Computed values

| compound | system | theory | bond length r(N–N) in the defect center [angstrom] |
|---|---|---|---|
| tetragonal rutile SnO2 | defect pair of N incorporated on the O sublattice and N incorporated on the O sublattice (N(O)–N(O)), q = +2, point group C1 | RPBE at r2SCAN's lattice | 1.287 |
| ferroelectric orthorhombic HfO2 | defect pair of N incorporated on the O sublattice and N incorporated on the O sublattice (N(O)–N(O)), net charge +1, oxygen site of coordination number 3, defect symmetry C1 | PBEsol at r2SCAN's lattice | 1.370 |